compound, space group, system, method, DOS near E_F (about ±0.4 eV) [states/eV per atom]
CaCu₂AlS₄, "I-42m, No. 121", "Ge incorporated on the Al sublattice, 1 in 4", HSE06, 0.282
Ti₃Ge, "Pm-3n, No. 223", "neutral Ti vacancy defect, 32-atom cell", r2SCAN+SOC, 1.258